Simulation summary

| crystal | case | method | remark | result |
|---|---|---|---|---|
| interstitial oxygen in amorphous indium gallium oxide (In:Ga = 1:2) | site forming a peroxide in charge state 0, one O bonded to Ga (1.95 Å) and In (2.18 Å), the other to two In (2.14 and 2.15 Å), Fermi level at the CBM, relative to ½O2 | HISS | a learned potential made the glass; not checked against measurements, and a related check on crystals missed; one site in one model | energy required to form the defect in charge state 0 0.37 eV |
| V_O filled by two H in amorphous In-Ga-Zn-O, In:Ga:Zn = 5:1:6 | mean over sites, EF = Ec, versus ½O2 and ½H2 | DD-PBE0 | a learned potential made the glass; not checked against measurements | energy required to form the defect in charge state +2 2.39 eV |
| O vacancy capturing one H in amorphous Ga-Zn-O (Ga:Zn = 1:2) | 7-site average, 1 Ga + 3 Zn coordination, EF = EC, ½O2 and ½H2 references | DFT-HSE06 | a learned potential made the glass; not checked against measurements; some of its traps are shallow in r2SCAN, and may ionise in a larger cell | energy required to form the defect in charge state -1 4.08 eV |
| interstitial-type H defect near the boundary of non-crystalline Al2O3 on non-crystalline InGaZn4O7 | depth of 1.5 Å in amorphous Al2O3 from interface 2, 1 O neighbor(s) in charge state +1, 2 Al neighbor(s) in charge state -1, EF = E_VBM of a-InGaZn4O7, referenced to molecular H2 | HISS | one site in one model; its depth differs with its charge; not checked against measurements | formation energy of the +1 charge state -3.55 eV |
| CH3CNHCH2 adsorbed on Ni/Si-terminated NiSi(111) | - | RPBE//rev-vdW-DF2 | the same calculation in rev-vdW-DF2 missed its lab check | E_f [CH4(g)/NH3(g)/H2(g) reference] 3.60 eV |
| CH3CH2CH2 on the Si-terminated (10-12) surface of TaSi2 | - | r2SCAN+rVV10//rev-vdW-DF2 | the same calculation in rev-vdW-DF2 missed its lab check | formation energy relative to CH4(g) and H2(g) 1.25 eV |
| one added water molecule (whole or as two hydroxyls) in amorphous In-Ga oxide (In:Ga = 3:1) | at a site beside a void where it rests at charge 0 as two hydroxyls, with O bonded to Ga at 1.85 Å, In at 2.14 Å, and O bonded to In at 2.13 Å, In at 2.63 Å, Fermi level at the conduction band minimum, against water vapour | DFT-r2SCAN | a learned potential made the glass; not checked against measurements, and a related check on crystals missed; without dispersion; one site in one model | energy required to form the defect in charge state 0 -1.19 eV |
| PF2 adsorbed on Si-terminated IrSi(011) (axes b < a < c) | - | RPBE//rev-vdW-DF2 | the same calculation in rev-vdW-DF2 missed its lab check | E_f [HF(g)/PH3(g)/H2(g) reference] -1.48 eV |
| fluorine incorporated in place of oxygen in a low-density amorphous InGaZnO4 network (mass density 5.53 g/cm³) | nearest neighbors of the original O atom: Ga (1.86 Å), Zn (1.94 Å), In (2.32 Å), In (2.40 Å), EF = EC, vs. ½F2 and ½O2 | HSE06 (relaxed in HSE06) | a learned potential made the glass; not checked against measurements; one site in one model | energy required to form the defect in charge state +1 -0.70 eV; energy required to form the defect in charge state -1 0.25 eV |
| an interstitial N2 molecule in amorphous Ga-Zn oxide (Ga:Zn = 2:1) | at a site beside a void where it rests at charge 0 as an N2 molecule, with N bonded to Zn at 2.32 Å, and N bonded to Zn at 2.35 Å, Zn at 2.45 Å, Fermi level at the conduction band minimum, against N2 gas | HISS | a learned potential made the glass; not checked against measurements; without dispersion; one site in one model; includes a lasting rearrangement of the glass | energy required to form the defect in charge state 0 1.31 eV |
| PF adsorbate on PtSi(011) with Si termination, indexed with axes b < a < c | - | RPBE//rev-vdW-DF2 | the same calculation in rev-vdW-DF2 missed its lab check | E_f [HF(g)/PH3(g)/H2(g) reference] -0.17 eV |
| CH3CC* on CN-precovered Ru(0001), 2.0 CN nm⁻² | surface cell area 1.02 nm² | rev-vdW-DF2 | this method missed its lab check on clean surfaces | formation energy relative to CH4(g) and H2(g) 2.27 eV; ΔΔE_ads vs. clean surface (positive = weaker binding) 0.04 eV |
| Hf(cyclo[CCHCHCHCH])Cl3 adsorbed on Hf/N-terminated HfN(100) | - | optB88-vdW//rev-vdW-DF2 | the same calculation in rev-vdW-DF2 missed its lab check | formation energy referenced to solid Hf and gas-phase CH4, HCl and H2 -3.90 eV |
| BBB on the Al-terminated (110) surface of Al3Ta | - | r2SCAN+rVV10//rev-vdW-DF2 | the same calculation in rev-vdW-DF2 missed its lab check | formation energy relative to BH3(g) and H2(g) -0.81 eV |
| Ir(CH2CHCCH2)Cp adsorbed on Ir(111) | - | optB88-vdW//rev-vdW-DF2 | the same calculation in rev-vdW-DF2 missed its lab check | formation energy relative to Ir(s), CH4(g) and H2(g) 7.78 eV |
| COOH adsorbed on the Al-terminated θ-CuAl2(001) surface | - | optB88-vdW//rev-vdW-DF2 | the same calculation in rev-vdW-DF2 missed its lab check | E_f [H2O(g)/CH4(g)/H2(g) reference] 0.98 eV |